Calculated properties

Within DFT (PBEsol), the solute Mn on the (111) surface of Cu in Fm-3m (unreconstructed, with the A step (close-packed, with a square microfacet), on the vicinal (557) surface with terraces 12.4 Å wide, one Mn per 7.6 Å of step, with Mn as an adatom on the terrace, in an hcp hollow) is found to have a magnetic moment on the Mn atom of 4.2 μB.